Formula; System; Theory; Remark; E_TS − E_IS, with the adsorbed reactant as initial state [eV]
CH₃C(O)CHC(CH₂)O ligand transfer from adsorbed Mo(CH₃C(O)CHC(CH₂)O)(acac) to the Mo(321) surface leaving adsorbed Mo(acac); acac: acetylacetonate; RPBE//rev-vdW-DF2; the barrier may be too low, as DFT didn't follow the whole path; 1.47